Computed values

* In4Ga3Sn2 (space group C2/c): r²SCAN PDOS(E_F) of indium 5s orbitals per eV per atom of In 0.11, PDOS(E_F) of indium 5p orbitals per eV per atom of In 0.27, PDOS(E_F) of gallium 4s orbitals per eV per atom of Ga 0.11, PDOS(E_F) of gallium 4p orbitals per eV per atom of Ga 0.24, PDOS(E_F) of tin 5s orbitals per eV per atom of Sn 0.071, PDOS(E_F) of tin 5p orbitals per eV per atom of Sn 0.34
* Sr3In2Ga3 (space group Cmcm): r²SCAN PDOS(E_F) of strontium 4d orbitals per eV per atom of Sr 0.26, PDOS(E_F) of indium 5s orbitals per eV per atom of In 0.021, PDOS(E_F) of indium 5p orbitals per eV per atom of In 0.17, PDOS(E_F) of gallium 4s orbitals per eV per atom of Ga 0.026, PDOS(E_F) of gallium 4p orbitals per eV per atom of Ga 0.32
* SnTaV2O8 (space group Cmmm): r2SCAN+U PDOS(E_F) of tin 5s orbitals per eV per atom of Sn 0.010, PDOS(E_F) of tin 5p orbitals per eV per atom of Sn 0.019, PDOS(E_F) of tantalum 5d orbitals per eV per atom of Ta 0.036, PDOS(E_F) of vanadium 3d orbitals per eV per atom of V 0.58, PDOS(E_F) of oxygen 2p orbitals per eV per atom of O 0.041
* TiAlSi (space group Cmcm): r²SCAN PDOS(E_F) of titanium 3d orbitals per eV per atom of Ti 0.77, PDOS(E_F) of aluminum 3p orbitals per eV per atom of Al 0.16, PDOS(E_F) of silicon 3p orbitals per eV per atom of Si 0.074